With DFT-r2SCAN, we obtain for Tm10S19 (P4_2/n, tetragonal) a hole effective mass in the ab plane of 0.86 m0.
Calculations on MoK2I2Cl4 (C2/m, monoclinic) with r2SCAN+U+rVV10 yield a hole effective mass along a direction 23° from [101] of 1.9 m0, a hole effective mass along the b axis of 3.2 m0 and a hole effective mass along a direction 13° from [10−1] of 10 m0.
With DFT-r2SCAN, we obtain for Ra2CuO3 (Immm) a hole effective mass along the b axis of 0.22 m0, a hole effective mass along c of 3.7 m0 and an a-axis hole mass m_h,a of 14 m0.
With DFT-r2SCAN, we obtain for Al2NaKH8 (R-3m, rhombohedral) a hole effective mass in the ab plane of 1.4 m0 and a hole effective mass along c of 3.1 m0.
With r2SCAN+rVV10, we obtain for Ba4SiP4 (P42/nmc) a hole effective mass in the ab plane of 1.0 m0 and a hole effective mass along c of 0.91 m0.
With DFT-r2SCAN, we obtain for LiInZrS4 (Imma) an a-axis hole mass m_h,a of 0.50 m0, a hole effective mass along the b axis of 1.9 m0 and a hole effective mass along c of 4.9 m0.
Calculations on BaCuO4 (P-1, triclinic) with DFT-r2SCAN yield a valence-band hole effective mass at an angle of 33° to the reciprocal axis a* of 2.2 m0, an effective hole mass along a direction 34 degrees from the crystallographic b axis of 4.4 m0 and a hole band mass in a direction inclined at 6° to [001] of 5.9 m0.
Calculations on MgC20N2F28 (P-1, triclinic) with r2SCAN+rVV10 yield a hole band mass in a direction inclined at 20° to [001] of 35 m0.